| Crystal | Space group | System | Theory | Remark | Result |
|---|---|---|---|---|---|
| TaI5* dissociation to TaI4* + I* on the (110) face of Al-terminated Al3Ta carrying 7.2 CH3 per nm² | - | surface cell area 1.4 nm² | harmonic transition-state theory on r2SCAN+rVV10//rev-vdW-DF2 | the same calculation in rev-vdW-DF2 missed its lab check on clean surfaces' barriers; the layer has a lower arrangement that the search missed; the layer rearranges into a higher form than its reference, and a lower one may exist; only an estimate, as no saddle converged; may be too fast, as any rise to the separated fragments isn't counted | log10 of the forward rate constant in s⁻¹ (200 °C) 11.5; log10 of the forward rate constant in s⁻¹ (300 °C) 11.7; log10 of the forward rate constant in s⁻¹ (400 °C) 11.9 |
| amorphous In-Ga-Zn oxide (In:Ga:Zn = 1:3:2) | - | O atom (neighbours Ga at 1.94 Å (which has 4 O), Zn at 1.98 Å (4 O), Ga at 1.99 Å (6 O); 2.19 Å from the defect) at an O vacancy (charge 0; the missing O was bonded to 3 Ga; nearest metals Ga at 1.6 Å, Ga at 2.5 Å, Zn at 2.6 Å, Ga at 2.6 Å and Ga at 3.3 Å) | r2SCAN ΔSCF | not checked against measurements; a learned potential made the glass | core-level O 1s binding-energy shift (relative to its element's mean in the defect-free film) -0.14 eV |
| amorphous In-Ga-Zn oxide (In:Ga:Zn = 1:4:1) | - | 48 Ga atoms, defect-free, quenched sample 3 | r²SCAN | not checked against measurements; a learned potential made the glass | mean initial-state Ga 1s binding-energy shift (of the 31 bonded to 4 O, relative to the mean of all) 0.04 eV; mean initial-state Ga 1s binding-energy shift (of the 16 bonded to 5 O, relative to the mean of all) -0.04 eV |
| Zn_Al near the a-Al2O3/a-InGaZn4O7 interface | - | 0.1 Å into the amorphous Al2O3 from interface 2, at a site bonded to 4 O, Fermi level at the VBM of amorphous InGaZn4O7, against hcp Zn and fcc Al | HSE | one site in one model; a hybrid's energy for a metal is a doubtful reference; not checked against measurements | formation energy (charge 0) 6.36 eV; formation energy (charge -1) 7.18 eV |
| 4H-SiC | P63mc | Be on Si's site next to Ti on Si's site, 4H polytype, charge -1, spin 1/2, on the hexagonal site of Si and the quasi-cubic site of Si, about C1 symmetry, nucleus: Si with 4 C at 1.86 to 1.90 Å, 1.86 Å from the atom with the most spin, the highest in isotropic coupling's size of 3 such | DD-PBE0 on HSE06 geometries | the isotropic part lacks core polarization | isotropic ²⁹Si hyperfine coupling a 24.3 MHz; axial ²⁹Si hyperfine coupling b (A∥ = a + 2b) -0.88 MHz |
| non-crystalline In-Zn oxide of metal composition In:Zn = 5:1 | - | In atom (bonded to 5 O; 3.17 Å from the defect) at interstitial H (charge +1; as a hydroxyl; nearest metals In at 2.7 Å, Zn at 2.7 Å, In at 2.8 Å, In at 2.9 Å and In at 3.2 Å) | HSE06 on r2SCAN geometries | such values missed their lab check, which had only other elements; a learned potential made the glass; includes a lasting rearrangement of the glass | quadrupole coupling C_Q of ¹¹⁵In 294 MHz |
| non-crystalline Ga-Zn oxide of metal composition Ga:Zn = 1:2 | - | O atom (bonded to 4 Zn; to 5 Zn without the defect; 2.90 Å from the defect) at an O vacancy with one H 2.4 Å away (charge -1; as H on metal; the missing O was bonded to 1 Ga and 3 Zn; the metals nearest to the vacant site are Zn at 1.6 Å, Ga at 1.8 Å, Zn at 2.0 Å, Zn at 2.5 Å and Zn at 3.5 Å) | HSE06 on r2SCAN geometries | such values missed their lab check; a learned potential made the glass; metals trap two of the electrons, and in HSE06 such forms are almost never as stable as charge +1; the sign means little, as η is near 1 | quadrupole coupling C_Q of ¹⁷O -2.02 MHz |
| clean amorphous Al2O3 surface | - | one impact of a neutral 50 eV Ar atom, perpendicular impact, aimed 0.79 Å laterally from an O atom 0.6 Å beneath the top and 0.88 Å from an Al atom 1.2 Å beneath the top, 0 K slab, at the instant of greatest force on the projectile | r2SCAN+rVV10 on r2SCAN geometries | not checked against measurements; one trajectory, not a mean; a learned potential made the glass | potential energy (relative to the slab at rest and the projectile far away) 21.25 eV |
| interstitial oxygen near the interface between amorphous Al2O3 and the underlying amorphous InGa3Zn2O8 | - | located 4.4 Å inside the amorphous InGa3Zn2O8 layer from interface 1, coordinated by 1 In + 2 O at charge +2 and by 1 Ga + 1 In + 1 Zn at charge -2 | HSE | one site in one model; its depth differs with its charge; this method missed its lab check; includes rebonding | mass-weighted displacement ΔQ between the charge states (+2/+1) 13.4 amu^½ Å |
| NbB2 | P6/mmm | O migration by the interstitial mechanism | RPBE on rescaled r2SCAN geometries | not checked against measurements; the real crystal is probably full of vacancies, unlike this ideal one | migration barrier for diffusion within the (001) plane (without zero-point energy) 0.89 eV; migration barrier for diffusion within the (001) plane (with zero-point energy from r2SCAN) 0.85 eV |
| otherwise H-terminated InN(0001) | - | reaction NH3(g) + C2H5* → NH2* + C2H6(g) (exchange with a surface group; the molecule's H atom bonds to the surface group's C atom, and the rest of the molecule stays on the surface) at a surface In atom, θ(H) = 3/4, H adsorbed on a neighbouring In atom, in-plane cell area 1.30 nm² | rev-vdW-DF2//r2SCAN+rVV10 | not checked against measurements; includes a rearrangement after desorption | desorption energy of the gaseous product -0.19 eV |
| antipolar orthorhombic (Pbca) Hf0.5Zr0.5O2 with Mg on 6.25% of the cation sites and compensating vacancies on 3.12% of the O sites | - | clamped to the polar phase's (001) plane at +2% biaxial strain, in its own lowest orientation, one quasi-random Hf15Zr15Mg2O62 cell | r2SCAN+rVV10 | - | effective coordination number of O 3.4; mean bond length of O 2.143 Å |
| bare Cu(100) | - | Cl atom (bonded to 4 Cu of the surface) of the adsorbed product of the step WCl5 → WCl4* + Cl*, coverage 0.99 per nm² | r2SCAN on r2SCAN+rVV10 geometries | may be in another magnetic state; the product may have lower forms | Bader charge of Cl (ground state) -0.56 e; Bader charge of Cl (with the core hole, counting its charge) -0.04 e; adsorbate's gain of Bader electrons with the core hole (which overstates the charge transfer) 0.62 |
| amorphous form of ZrF4 | - | reaction Zr* + 4 F* + 2 PMe3(g) → Zr vacancy + ZrF4(PMe3)2(g) at a top Zr atom (originally bonded to 6 F), 1.39 nm² surface cell | ωB97M-V//r2SCAN+rVV10 | not checked against measurements; one site of one small amorphous model | overall reaction energy per atom removed 1.40 eV |
| bimolecular gas-phase exchange TaBr5 + GeH4 → TaHBr4 + GeH3Br | - | - | transition-state theory with Eckart tunneling on r2SCAN-D4//ωB97X-D3(BJ) | not checked against measurements | log10 of the rate constant in cm³ molecule⁻¹ s⁻¹ (100 °C, high-pressure limit) -25.5; log10 of the rate constant in cm³ molecule⁻¹ s⁻¹ (200 °C, high-pressure limit) -23.0; log10 of the rate constant in cm³ molecule⁻¹ s⁻¹ (300 °C, high-pressure limit) -21.2; log10 of the rate constant in cm³ molecule⁻¹ s⁻¹ (400 °C, high-pressure limit) -20.0 |
| the reaction CH3CHCH2* → CH3CCH2* + H* on Al/Cu-terminated θ-CuAl2(101) | - | - | harmonic transition-state theory on RPBE//rev-vdW-DF2 | the reactant is unbound in this method, so this means little | log10 of the forward rate constant in s⁻¹ (200 °C) 0.9; log10 of the forward rate constant in s⁻¹ (300 °C) 3.0; log10 of the forward rate constant in s⁻¹ (400 °C) 4.5 |
| gas-phase dissociative electron ionization PH2(hmds) + e⁻ → PH2⁺ + hmds + 2 e⁻ | - | hmds: bis(trimethylsilyl)amido | r2SCAN-D4//ωB97X-D3(BJ) | not checked against measurements | thermochemical threshold energy at 0 K 13.21 eV |
| the reaction SiCl4* → SiCl3* + Cl* on Ni-terminated δ-Ni2Si(100) (axes b < a < c) precovered with 5.7 Cl per nm² | - | 1.05 nm² cell | harmonic transition-state theory on RPBE//rev-vdW-DF2 | DFT didn't follow the whole path; may be too fast, as any rise to the separated fragments isn't counted; the reactant is unbound in this method, so this means little | log10 of the forward rate constant in s⁻¹ (200 °C) -1.5; log10 of the forward rate constant in s⁻¹ (300 °C) 0.9; log10 of the forward rate constant in s⁻¹ (400 °C) 2.5 |
| zincblende boron monoarsenide | - | Ti interstitial, defect charge +1, spin magnetic moment 3 μB | r2SCAN + T-matrix | not checked against measurements; leaves out scattering by the defect's spin or reorientation | lowest resonant phonon-scattering frequency (sharp or broad, from the scattering phase shifts) 6.5 THz |
| β-Si3N4(0001) with 6.0 NH2/nm² and 6.0 NH/nm² | - | band of the C-C stretch of CH3 bonded to C (mixed with the wag of CH2 bonded to C and Si; one mode per cell) at the reacting site after the step N-H* + Si(nPr)(OMe)3 → N-Si(nPr)(OMe)2* + MeOH, cell area 1.5 nm² | GGA-PBEsol | not checked against measurements; the product may have lower forms | infrared intensity (per cell, field normal to the surface) 0.0 km/mol |
| amorphous InGaZnO4 | - | reaction In-O + NH3 → In-NH2 + H-O of one molecule with one In-O bond, at one 2.27 Å bond picked for a low product, with the attacked In bonded to 5 O, and the leaving O to 1 Ga, 2 Zn and 1 In at angles of 90°, 95° and 118° to the bond, with the molecule beside it, before it reacts | r2SCAN+rVV10 | a learned potential made the glass; other bonds change too | distance from the attacked In to the leaving O 2.26 Å; distance from the attacked In to the molecule's N 3.18 Å; distance from the molecule's N to the transferred H 1.04 Å; distance from the leaving O to the transferred H 4.02 Å |
| non-crystalline Ga-Zn oxide of metal composition Ga:Zn = 1:1 | - | O atom (of a hydroxyl; neighbours Ga at 1.83 Å (which has 4 O), Ga at 2.04 Å (5 O); H at 0.968 Å; 0.97 Å from the defect) at an O vacancy holding two H (charge +2; as one H on metal and a hydroxyl; the missing O was bonded to 2 Ga and 1 Zn; nearest metals Ga at 1.7 Å, Ga at 1.9 Å, Zn at 2.3 Å, Zn at 2.7 Å and Ga at 3.4 Å) | r2SCAN ΔSCF | a learned potential made the glass; without the cell's charged background, about 0.2 eV higher per unit of positive charge | core-level O 1s binding-energy shift (relative to its element's mean in the defect-free film) 1.94 eV |
| HCl* → Cl* + H* on Si-terminated NbSi2(10-12) with 5.2 Cl/nm² preadsorbed | - | surface cell area 1.53 nm² | rev-vdW-DF2 | this method missed its lab check on clean surfaces' barriers; any barrier to entering the layer is left out | energy of the transition state relative to the gas-phase reactant -0.04 eV |
| the fifth intermediate in the aqueous cleavage of the Si-N bond of Si(OSiH3)(NH2)2-NHSiH3 (a cluster model of silicon oxynitride) by H2F3⁻ | - | 3 further explicit waters, etchant at 1 mol/L, associative path; at this point: adduct | ωB97M-V/SMD//B3LYP-D4 | - | Si-N Wiberg bond order (bond to the leaving group) 0.41; intrinsic atomic orbital charge on the central Si 1.81 e; intrinsic atomic orbital charge on the leaving N -0.92 e |